DFT results

tetragonal Mg2AlCr3Te8 (space group P-4m2)
functional: DFT (r2SCAN)
largest atom-resolved magnetic moment: 3.47 μB
net magnetization: 0.28 T
absolute value of the spin polarization at EF: 76 %
FM stabilisation energy against the most favourable competing order: 13.7 meV per magnetic atom

tetragonal Ca5Mn4O9 (space group I4/mmm)
functional: r2SCAN+U
largest atom-resolved magnetic moment: 4.28 μB
net magnetization: 0.00 T
FM stabilisation energy against the most favourable competing order: -20.6 meV per magnetic atom